Relaxed structures from a DFT study of Ga on Al's site near the interface of amorphous Al2O3 on amorphous In3GaZn2O8

They can include metastable forms and reference structures, such as a clean host or a free molecule. Learned potentials proposed many of the starting structures, and made any amorphous part.

A periodic cell (Al51Ga11In30O158Zn20, charge -1, net moment 1 μB), relaxed in HSE06:
270
Lattice="11 0 0 0 11 0 0 0 26.1985" pbc="T T T"
O 7.545 9.468 0.227
O 0.338 10.058 0.188
In 8.228 3.529 0.409
O 5.521 7.183 0.587
In 2.585 3.745 0.659
Zn 6.955 0.234 0.804
Zn 3.611 0.335 0.774
O 9.246 5.174 1.002
Ga 5.737 5.303 1.036
O 5.995 3.188 1.123
In 3.455 7.466 1.094
O 1.303 7.707 1.124
In 9.384 9.084 1.079
O 3.869 5.222 1.402
In 0.111 5.993 1.429
Zn 0.055 2.402 1.616
O 9.181 2.26 1.702
O 3.27 9.665 1.736
O 3.297 2.031 1.908
Zn 1.333 9.714 1.95
O 1.047 3.97 2.261
O 5.862 0.135 2.404
O 9.467 7.483 2.395
O 0.865 0.784 2.564
O 8.86 10.505 2.557
O 6.536 5.666 2.727
Zn 8.474 5.724 2.716
In 5.361 2.127 2.769
O 3.904 7.258 3.142
Zn 4.135 5.179 3.418
Ga 10.324 0.074 3.507
Ga 2.349 1.529 3.474
Zn 8.878 2.705 3.543
O 0.573 6.49 3.601
O 0.25 9.43 3.628
In 4.252 9.428 3.586
O 7.164 1.955 3.946
O 9.445 4.493 4.011
Ga 10.207 7.723 4.111
In 7.252 10.697 4.149
O 4.742 3.509 4.164
O 6.143 8.922 4.157
O 3.529 0.338 4.277
In 0.652 4.421 4.312
Zn 2.315 7.092 4.309
O 10.046 1.477 4.606
In 6.437 6.901 4.58
O 2.668 5.257 4.823
O 1.774 2.572 4.88
O 8.547 7.136 4.991
O 2.941 8.692 5.232
Zn 1.182 9.481 5.39
In 6.307 2.885 5.612
O 8.829 10.168 5.572
O 6.857 4.998 5.671
O 10.842 8.09 5.888
Zn 4.321 0.505 6.044
O 6.34 0.482 5.985
In 8.962 4.977 6.053
In 3.114 3.894 6.231
O 0.11 4.851 6.285
O 5.173 6.953 6.267
In 9.152 1.043 6.476
Zn 1.169 1.584 6.522
O 4.511 2.392 6.6
O 8.118 2.946 6.738
In 8.878 8.407 6.83
O 1.17 10.65 6.875
Zn 0.37 6.57 7.075
In 3.886 8.253 7.134
Zn 5.862 5.481 7.309
O 10.602 2.011 7.496
O 9.345 6.419 7.635
O 4.311 10.291 7.612
O 2.121 2.824 7.752
O 1.78 7.757 7.877
O 7.18 8.751 7.979
In 6.437 10.759 8.001
O 4.168 4.711 8.072
Ga 0.93 9.465 8.23
O 8.357 0.562 8.392
In 4.004 2.531 8.694
In 7.782 2.774 8.838
O 10.18 9.147 8.804
O 5.951 1.711 8.918
O 6.824 4.814 8.913
In 0.366 3.005 9.099
Zn 8.63 5.597 9.244
O 4.369 8.026 9.237
O 9.441 3.844 9.711
Zn 2.264 7.507 9.825
O 1.823 9.651 9.845
In 6.553 8.147 9.877
In 3.953 10.105 9.857
O 3.266 1.071 9.989
In 4.81 5.215 10.036
In 9.259 0.077 10.183
O 6.064 10.177 10.209
O 10.857 1.326 10.364
O 1.789 3.759 10.398
O 8.498 7.192 10.417
Ga 10.143 8.057 10.351
Zn 1.508 0.442 10.665
O 4.601 3.267 10.708
O 0.519 6.917 10.655
Zn 5.957 1.671 10.917
O 7.966 1.687 10.885
O 3.194 6.31 11.061
O 5.998 6.5 11.146
O 9.842 9.513 11.538
Ga 2.969 2.793 11.553
In 9.237 2.973 11.849
In 1.403 5.323 11.851
O 3.717 9.531 12.019
Zn 7.846 6.405 12.155
O 2.094 1.333 12.313
In 4.469 7.482 12.284
O 10.837 4.01 12.457
O 7.984 4.545 12.645
O 5.34 1.229 12.676
O 6.218 8.536 12.72
Zn 5.537 10.336 12.724
O 2.881 4.109 12.849
O 10.029 1.43 13.324
Ga 9.914 8.961 13.312
O 8.687 7.575 13.528
Ga 0.85 1.453 13.613
In 2.463 9.45 13.663
O 0.62 8.39 13.764
O 0.884 5.673 14.035
O 3.41 7.529 14.016
Ga 5.892 2.056 14.184
O 5.681 3.905 14.231
Al 10.957 4.22 14.181
Al 7.517 4.208 14.305
Zn 3.851 4.498 14.356
O 7.691 2.416 14.507
In 7.114 8.51 14.591
O 6.395 10.471 14.623
O 1.354 10.962 14.575
O 0.942 2.886 14.76
O 9.427 9.938 14.829
Al 0.738 7.094 14.966
O 9.467 4.474 15.114
In 9.157 1.087 15.212
O 7.284 5.68 15.391
O 3.063 9.381 15.74
O 5.199 1.623 15.893
O 4.043 5.765 15.91
O 10.199 7.261 15.883
Al 3.631 7.63 15.857
Al 8.969 5.975 15.981
O 5.617 7.675 15.956
O 1.915 6.883 16.23
Ga 6.144 0.076 16.313
O 2.994 3.535 16.308
Al 9.755 8.974 16.309
Al 1.819 10.528 16.271
Al 5.759 5.853 16.403
Al 1.227 2.648 16.52
O 8.068 8.473 16.625
O 10.395 2.069 16.704
Al 2.37 5.198 16.704
O 7.911 0.395 16.823
O 2.053 1.143 16.895
O 0.281 9.729 16.943
Al 4.523 2.888 16.966
O 0.644 4.327 17.053
O 5.724 4.19 17.241
Al 9.78 3.605 17.366
O 5.485 9.808 17.448
Al 6.535 8.263 17.503
O 8.892 5.188 17.573
O 8.039 2.909 17.823
O 3.83 7.742 17.874
O 6.611 6.411 17.975
Al 7.259 4.475 18.118
O 2.576 10.266 18.232
Al 7.928 1.257 18.356
Al 4.054 9.39 18.359
O 4.206 2.037 18.456
O 2.534 5.311 18.459
Al 2.539 1.145 18.717
Al 0.821 9.641 18.679
O 1.43 2.59 18.812
Al 2.678 6.968 18.957
Al 1.082 4.388 19.074
O 6.471 0.634 19.155
O 10.201 3.518 19.173
O 1.309 8.022 19.17
O 6.809 8.546 19.259
O 10.138 9.12 19.282
O 9.323 0.923 19.389
O 0.03 5.783 19.447
Al 10.884 1.878 19.535
O 0.771 0.228 19.565
Al 7.193 6.82 19.705
O 7.478 4.77 19.875
Al 9.422 5.065 19.932
Al 10.643 7.465 19.911
Al 5.072 1.568 19.968
O 8.907 6.831 20.033
O 4.505 9.381 20.142
Al 6.358 10.015 20.276
Al 9.467 10.387 20.267
O 3.339 0.909 20.4
O 3.405 6.805 20.554
O 1.81 4.342 20.907
O 5.904 6.414 20.877
O 5.899 2.859 20.971
O 7.95 10.238 21.055
O 0.428 1.928 21.276
Al 6.113 4.66 21.324
Al 4.801 7.795 21.297
O 5.552 0.393 21.369
Al 0.933 0.215 21.47
O 2.056 9.849 21.544
Al 3.772 10.51 21.474
O 9.818 4.66 21.615
Al 2.917 5.522 21.648
O 0.125 7.456 21.623
O 10.389 10.435 21.743
O 6.141 8.818 21.954
Al 1.345 3.126 22.091
O 4.333 4.592 22.206
Al 6.497 1.696 22.308
Al 1.672 8.18 22.388
Al 0.08 5.779 22.51
O 3.593 8.294 22.58
Al 7.521 9.608 22.642
O 8.151 2.322 22.691
O 7.155 4.877 22.829
O 1.853 6.327 22.802
O 2.732 2.441 23.01
Al 8.805 4.145 22.977
O 0.601 4.07 23.333
O 3.956 10.942 23.278
O 1 0.437 23.427
Al 10.41 10.01 23.432
O 6.984 0.102 23.537
Al 4.122 3.414 23.513
O 8.936 8.921 23.455
O 5.561 2.4 23.679
O 9.757 5.907 23.733
Al 2.629 0.88 23.876
O 0.708 8.824 23.851
O 4.962 6.45 24.058
Al 6.506 5.778 24.23
Al 4.099 7.915 24.209
Al 8.56 1.567 24.262
Al 5.383 10.814 24.33
Al 9.194 7.399 24.399
O 9.811 0.339 24.552
O 9.327 3.376 24.596
O 7.502 7.137 24.82
O 5.341 9.111 24.798
Al 0.062 3.828 24.972
O 3.991 3.388 25.293
O 2.773 8.048 25.337
Al 0.519 0.591 25.352
O 2.336 0.614 25.547
O 7.447 1.8 25.632
Al 5.665 2.575 25.582
O 6.571 4.641 25.578
Al 0.973 8.408 25.615
O 5.171 0.763 25.812
O 0.425 2.305 25.847
O 10.212 7.79 25.769
Al 6.501 8.228 25.809
O 1.014 4.92 25.97

A periodic cell (Al103Ga21In60O316Zn40), relaxed in HSE06:
540
Lattice="11 11 0 -11 11 0 0 0 26.1985" pbc="T T T"
O -3.461 9.466 0.245
O 7.54 9.462 0.245
O 0.33 10.056 0.205
O 0.332 21.058 0.204
In -2.756 3.519 0.398
In -2.752 14.518 0.395
O -5.469 7.183 0.612
O 5.533 7.177 0.611
In 2.584 3.747 0.658
In 2.585 14.747 0.66
Zn -4.073 11.225 0.8
Zn 6.931 11.223 0.801
Zn -7.398 11.335 0.77
Zn 3.602 11.333 0.772
O -1.754 5.163 1.025
Ga -5.257 5.301 1.044
O -1.754 16.163 1.024
Ga -5.257 16.295 1.045
In 3.466 7.46 1.095
O 1.313 7.705 1.136
In -1.618 9.086 1.081
O -5.005 14.193 1.138
O 5.996 14.189 1.136
In 3.464 18.463 1.097
O 1.312 18.707 1.136
In -1.616 20.086 1.081
O 3.872 5.217 1.415
In 0.103 6.003 1.419
O 3.873 16.219 1.415
In 0.105 17.004 1.419
Zn 0.059 2.406 1.614
Zn 0.061 13.407 1.615
O -1.813 2.253 1.708
O -7.728 9.669 1.746
O 3.272 9.666 1.747
O -1.812 13.254 1.71
O -7.697 13.03 1.918
O 3.305 13.029 1.919
Zn -9.665 9.71 1.95
Zn 1.335 9.706 1.95
O 1.054 3.966 2.272
O 1.056 14.966 2.273
O -1.536 7.484 2.404
O -5.138 11.126 2.429
O 5.864 11.125 2.429
O -1.53 18.482 2.401
O -2.137 10.493 2.58
O 8.864 10.493 2.579
O -10.13 11.787 2.574
O 0.871 11.786 2.573
Zn -2.528 5.72 2.725
Zn -2.526 16.719 2.726
O -4.468 5.666 2.751
In -5.636 13.125 2.773
In 5.366 13.123 2.773
O -4.466 16.666 2.751
O -7.083 7.26 3.149
O 3.914 7.259 3.148
Zn 4.132 5.17 3.42
Zn 4.135 16.167 3.42
Zn -2.118 2.702 3.541
Ga -0.666 11.079 3.502
Ga 10.333 11.079 3.506
Ga -8.647 12.531 3.478
Ga 2.355 12.529 3.478
Zn -2.118 13.701 3.543
O 0.573 6.491 3.608
In -6.737 9.435 3.581
O 0.255 9.431 3.635
In 4.261 9.431 3.582
O 0.579 17.491 3.608
O 0.256 20.432 3.635
O -1.555 4.487 4.024
O -3.834 12.955 3.951
O 7.167 12.954 3.952
O -1.552 15.486 4.024
Ga -0.794 7.725 4.112
Ga -0.789 18.724 4.11
O -4.86 8.927 4.192
O 6.139 8.925 4.192
In -3.739 10.695 4.157
In 7.261 10.694 4.155
O -6.259 14.503 4.178
O 4.741 14.5 4.179
In 0.654 4.425 4.312
Zn 2.318 7.091 4.295
O -7.473 11.336 4.289
O 3.528 11.334 4.289
In 0.658 15.425 4.312
Zn 2.324 18.09 4.299
O -0.958 1.47 4.616
In -4.564 6.9 4.583
In 6.438 6.899 4.583
O -0.959 12.467 4.616
O 2.671 5.258 4.832
O 2.677 16.256 4.834
O 1.776 2.571 4.886
O 1.777 13.569 4.886
O -2.457 7.134 4.998
O -2.453 18.134 4.994
O -8.055 8.689 5.231
O 2.94 8.688 5.23
Zn 1.183 9.479 5.391
Zn 1.188 20.48 5.389
O -2.182 10.164 5.599
O 8.823 10.166 5.593
In -4.686 13.881 5.616
In 6.314 13.88 5.617
O -4.14 4.992 5.679
O -4.135 15.993 5.68
O -0.164 8.091 5.892
O -0.159 19.092 5.89
Zn -6.67 11.505 6.045
O -4.651 11.489 5.993
Zn 4.332 11.502 6.044
O 6.352 11.488 5.993
In -2.036 4.973 6.057
In -2.032 15.972 6.057
In 3.118 3.88 6.223
In 3.119 14.875 6.224
O 0.112 4.852 6.285
O -5.828 6.939 6.267
O 5.167 6.933 6.261
O 0.117 15.854 6.284
Zn 1.165 1.588 6.527
In -1.843 12.039 6.487
In 9.155 12.041 6.486
Zn 1.164 12.584 6.525
O -6.481 13.39 6.608
O 4.522 13.386 6.61
O -2.884 13.941 6.748
O -2.884 2.942 6.75
In -2.121 8.399 6.837
In -2.116 19.4 6.83
O -9.832 10.653 6.871
O 1.159 10.65 6.875
Zn 0.372 6.569 7.066
In 3.89 8.246 7.118
In -7.107 8.251 7.121
Zn 0.376 17.572 7.066
Zn -5.141 5.466 7.31
Zn -5.139 16.468 7.309
O -0.4 2.023 7.497
O -0.402 13.037 7.488
O -1.655 6.408 7.638
O -6.678 10.282 7.6
O 4.321 10.276 7.596
O -1.651 17.409 7.636
O 2.124 2.823 7.753
O 2.129 13.813 7.753
O 1.783 7.755 7.864
O 1.786 18.759 7.862
O -3.821 8.738 7.977
O 7.179 8.733 7.96
In 6.444 10.749 7.999
In -4.555 10.752 8
O 4.169 4.71 8.075
O 4.168 15.705 8.075
Ga 0.931 9.461 8.227
Ga 0.932 20.466 8.223
O 8.363 11.55 8.4
O -2.635 11.55 8.401
In -6.996 13.529 8.698
In 4.007 13.52 8.7
O -0.818 9.133 8.791
In -3.219 13.771 8.845
In 7.778 13.768 8.849
O -0.817 20.138 8.787
O -4.18 4.811 8.915
O -5.042 12.711 8.921
O 5.958 12.705 8.929
O -4.177 15.817 8.916
In 0.364 3 9.11
In 0.369 13.996 9.108
Zn -2.371 5.586 9.249
O -6.626 8.021 9.217
O 4.376 8.01 9.211
Zn -2.365 16.589 9.247
O -1.568 3.832 9.712
O -1.563 14.834 9.708
Zn 2.254 7.506 9.816
O -9.171 9.639 9.835
O 1.833 9.632 9.836
In -7.037 10.089 9.849
In 3.968 10.079 9.85
Zn 2.258 18.511 9.814
In -4.451 8.14 9.873
In 6.553 8.133 9.854
In 4.797 5.217 10.039
O -7.714 12.046 9.969
O 3.293 12.036 9.969
In 4.797 16.207 10.038
O -4.927 10.169 10.182
O 6.078 10.158 10.168
In -1.731 11.089 10.193
In 9.268 11.09 10.191
O -0.115 1.301 10.34
Ga -0.869 8.056 10.344
O -0.108 12.292 10.329
Ga -0.865 19.06 10.339
O 1.787 3.773 10.394
O -2.514 7.191 10.406
O 1.794 14.77 10.389
O -2.51 18.196 10.401
O 0.504 6.914 10.635
O 0.507 17.917 10.629
Zn -9.461 11.438 10.663
Zn 1.547 11.434 10.661
O -6.41 14.267 10.704
O 4.593 14.258 10.709
Zn 5.948 12.647 10.929
Zn -5.052 12.652 10.914
O -3.032 12.683 10.883
O 7.966 12.678 10.888
O 3.187 17.319 11.044
O 3.188 6.321 11.051
O -5.017 6.503 11.126
O 5.987 6.515 11.129
O -1.179 9.515 11.522
O -1.173 20.519 11.519
Ga -8.038 13.824 11.568
Ga 2.962 13.826 11.571
In 1.393 16.339 11.843
In -1.795 2.974 11.882
In 1.39 5.337 11.851
In -1.795 13.983 11.872
O -7.286 9.53 12.011
O 3.714 9.534 12.015
Zn -3.164 6.411 12.153
Zn -3.159 17.425 12.152
In -6.54 7.476 12.287
In 4.465 7.484 12.289
O -8.903 12.355 12.304
O 2.1 12.354 12.301
O -0.173 4.005 12.438
O -0.162 14.996 12.427
O -3.061 4.549 12.622
O -3.048 15.56 12.612
O -4.791 8.528 12.711
O 6.206 8.543 12.734
O -5.66 12.225 12.672
O 5.349 12.221 12.696
O 2.883 4.144 12.848
Zn -5.48 10.331 12.762
Zn 5.506 10.332 12.806
O 2.89 15.151 12.845
O -0.976 1.418 13.312
Ga -1.098 8.973 13.307
O -0.977 12.425 13.302
Ga -1.093 19.98 13.306
O -2.322 7.587 13.508
O -2.322 18.6 13.507
Ga 0.845 1.459 13.604
Ga 0.844 12.461 13.598
O 0.608 8.396 13.742
In 2.452 9.448 13.661
In -8.539 9.451 13.663
O 0.611 19.404 13.746
O 0.861 5.689 14.006
O 3.399 7.528 14.011
O 0.855 16.694 13.988
O 3.4 18.53 14.011
Al -0.055 4.229 14.163
Ga 5.901 13.038 14.217
Ga -5.113 13.074 14.175
O -5.323 14.918 14.216
Al -0.052 15.23 14.151
Al -3.488 4.216 14.3
O 5.672 14.882 14.259
Al -3.481 15.228 14.288
Zn 3.845 4.506 14.373
Zn 3.84 15.473 14.386
O -3.306 13.426 14.465
O 7.705 13.418 14.47
In -3.898 8.495 14.594
In 7.112 8.517 14.604
O -4.616 10.457 14.623
O -9.643 10.971 14.565
O 1.354 10.974 14.562
O 0.932 2.897 14.745
O 6.349 10.465 14.69
O 0.939 13.902 14.736
O -1.577 9.947 14.823
O 9.416 9.948 14.828
Al 0.731 18.1 14.947
Al 0.726 7.102 14.954
O -1.562 15.501 15.034
O -1.564 4.497 15.051
In -1.855 12.095 15.2
In 9.145 12.092 15.218
O -3.731 5.699 15.372
O -3.726 16.704 15.37
O -7.949 9.38 15.733
O 3.048 9.384 15.728
O 4.04 5.776 15.917
O -0.814 7.268 15.867
Al -7.378 7.629 15.861
Al 3.624 7.636 15.858
O -5.802 12.631 15.88
O 5.246 12.576 15.94
O 4.039 16.77 15.918
O -0.81 18.264 15.862
Al -2.04 5.974 15.963
O -5.393 7.68 15.958
O 5.611 7.686 15.956
Al -2.034 16.97 15.957
O 1.905 6.884 16.214
O 1.904 17.872 16.21
O 2.992 3.545 16.295
Al -1.253 8.98 16.307
Al -9.184 10.535 16.27
Al 1.813 10.538 16.268
Ga -4.865 11.078 16.309
Al 6.148 11.07 16.307
O 3.007 14.531 16.289
Al -1.245 19.973 16.305
Al -5.245 5.856 16.407
Al 5.76 5.866 16.403
Al 1.218 2.656 16.506
Al 1.216 13.654 16.497
O -2.94 8.482 16.62
O 8.067 8.491 16.625
O -0.619 2.078 16.689
Al 2.361 5.205 16.706
O -0.617 13.084 16.676
Al 2.369 16.195 16.709
O -3.099 11.407 16.812
O 7.828 11.419 16.797
O 0.277 9.734 16.937
O -8.955 12.154 16.887
O 2.039 12.155 16.889
O 0.277 20.732 16.937
O 0.636 4.327 17.048
Al -6.476 13.896 16.959
Al 4.536 13.874 16.963
O 0.644 15.323 17.046
O -5.27 15.196 17.229
O 5.729 15.187 17.235
Al -1.226 3.596 17.396
O -5.523 9.813 17.449
O 5.488 9.855 17.403
Al -1.224 14.591 17.399
O -2.115 5.178 17.546
Al -4.471 8.269 17.506
Al 6.528 8.286 17.496
O -2.111 16.173 17.539
O -2.963 13.905 17.838
O 8.038 13.906 17.837
O -7.183 7.748 17.873
O 3.832 7.764 17.867
O -4.391 6.414 17.975
O -4.384 17.421 17.969
Al -3.741 4.475 18.121
Al -3.74 15.477 18.115
O -8.429 10.274 18.222
O 2.578 10.277 18.219
Al 4.07 9.417 18.342
Al 7.909 12.25 18.349
Al -6.953 9.395 18.364
Al -3.076 12.252 18.359
O -6.795 13.044 18.447
O 2.528 5.323 18.457
O 4.195 13.046 18.46
O 2.529 16.311 18.461
Al 0.82 9.642 18.674
Al -8.462 12.153 18.711
Al 2.532 12.152 18.717
Al 0.816 20.641 18.676
O 1.423 2.592 18.815
O 1.422 13.591 18.827
Al 2.686 6.982 18.956
Al 2.677 17.968 18.964
Al 1.085 4.391 19.085
Al 1.085 15.387 19.089
O -0.804 3.517 19.189
O 1.31 8.024 19.168
O -4.532 11.632 19.16
O 6.458 11.636 19.166
O -0.804 14.516 19.19
O 1.308 19.023 19.17
O -4.194 8.55 19.262
O 6.797 8.562 19.25
O -0.862 9.119 19.278
O -0.864 20.118 19.279
O -1.674 11.918 19.386
O 9.319 11.913 19.368
Al -0.121 1.874 19.543
O 0.025 5.78 19.453
O 0.025 16.78 19.453
O -10.234 11.225 19.57
O 0.773 11.225 19.57
Al -0.117 12.875 19.553
Al -3.807 6.823 19.707
Al -3.808 17.833 19.697
O -3.52 4.776 19.877
Al -0.355 7.465 19.913
O -3.519 15.776 19.871
Al -0.357 18.465 19.914
Al -1.581 5.067 19.953
O -2.093 6.833 20.038
Al -5.93 12.574 19.962
Al 5.062 12.577 19.972
Al -1.582 16.068 19.954
O -2.095 17.836 20.033
O -6.497 9.386 20.146
O 4.506 9.395 20.136
Al -4.642 10.018 20.282
Al 6.355 10.026 20.283
Al -1.533 10.381 20.267
Al 9.465 10.385 20.263
O -7.656 11.913 20.392
O 3.335 11.914 20.404
O 3.409 6.809 20.552
O 3.405 17.805 20.559
O 1.815 4.341 20.908
O -5.095 6.421 20.885
O 5.909 6.425 20.876
O 1.813 15.342 20.915
O -5.106 13.87 20.967
O 5.891 13.87 20.976
O -3.048 10.238 21.059
O 7.951 10.241 21.058
O 0.427 1.925 21.282
Al -6.201 7.801 21.3
Al 4.801 7.803 21.291
O 0.428 12.922 21.289
Al -4.885 15.671 21.324
Al 6.111 15.668 21.333
O -5.446 11.402 21.376
O 5.55 11.404 21.382
Al -7.226 10.521 21.475
Al 3.774 10.518 21.477
Al -10.071 11.211 21.471
Al 0.935 11.209 21.471
O -1.184 4.659 21.631
Al 2.919 5.526 21.648
O 0.129 7.454 21.626
O 2.062 9.849 21.557
O -8.939 9.854 21.556
O -1.185 15.66 21.631
O 0.128 18.455 21.627
O -0.609 10.427 21.744
O 10.386 10.43 21.744
Al 2.917 16.525 21.658
O -4.863 8.828 21.963
O 6.137 8.829 21.957
Al 1.349 3.124 22.092
Al 1.35 14.123 22.098
O 4.335 4.6 22.215
O 4.333 15.599 22.225
Al -4.512 12.714 22.3
Al 6.488 12.711 22.306
Al 1.675 8.176 22.392
Al 1.674 19.178 22.393
Al 0.083 5.778 22.52
Al 0.082 16.778 22.522
O -7.407 8.285 22.589
O 3.597 8.284 22.584
Al -3.473 9.605 22.646
Al 7.525 9.606 22.643
O -2.855 13.318 22.695
O 8.146 13.318 22.696
O -3.845 4.875 22.84
O 1.856 6.325 22.806
O -3.845 15.875 22.834
O 1.853 17.327 22.812
Al -2.199 4.13 22.986
O -8.266 13.436 23.014
O 2.733 13.433 23.021
Al -2.199 15.128 22.985
O 0.609 4.068 23.337
O -7.041 10.942 23.283
O 3.957 10.936 23.287
O 0.608 15.067 23.339
Al -0.585 10.006 23.434
O -10.007 11.434 23.436
O 0.993 11.427 23.44
Al -0.589 21.006 23.433
O -2.06 8.916 23.463
Al -6.881 14.416 23.517
Al 4.119 14.412 23.523
O -2.063 19.915 23.462
O -3.996 11.105 23.557
O 7.001 11.103 23.556
O -5.44 13.4 23.686
O 5.56 13.398 23.692
O -1.228 5.904 23.753
O -1.227 16.905 23.754
O 0.709 8.816 23.861
Al -8.374 11.874 23.877
Al 2.625 11.869 23.882
O 0.708 19.821 23.861
O 4.966 6.446 24.095
O -6.033 6.452 24.096
Al -4.488 5.776 24.242
Al -6.899 7.917 24.216
Al 4.102 7.913 24.213
Al -4.488 16.772 24.239
Al -5.613 10.816 24.334
Al 5.387 10.811 24.334
Al -2.477 12.519 24.255
Al 8.529 12.527 24.258
Al -1.797 7.396 24.408
Al -1.799 18.396 24.408
O -1.675 3.37 24.605
O -1.196 11.327 24.562
O 9.805 11.328 24.562
O -1.676 14.37 24.604
O -3.49 7.133 24.834
O -5.657 9.114 24.809
O 5.346 9.108 24.807
O -3.49 18.128 24.834
Al 0.061 3.827 24.97
Al 0.059 14.826 24.971
O 2.779 8.05 25.348
O -7.009 14.388 25.301
O 3.992 14.386 25.306
Al 0.512 0.59 25.351
Al 0.51 11.59 25.354
O 2.777 19.053 25.35
O -4.42 4.64 25.595
Al 0.977 8.406 25.622
O -8.669 11.606 25.55
O 2.329 11.606 25.555
O -3.559 12.794 25.645
O 7.442 12.793 25.645
Al -5.333 13.582 25.59
Al 5.666 13.574 25.593
O -4.423 15.631 25.588
Al 0.976 19.409 25.621
O -0.783 7.78 25.788
Al -4.498 8.223 25.814
Al 6.503 8.218 25.814
O -5.83 11.763 25.823
O 5.171 11.757 25.825
O -0.783 18.782 25.786
O 0.432 2.307 25.853
O 0.429 13.306 25.854
O 1.009 4.918 25.98
O 1.01 15.917 25.981
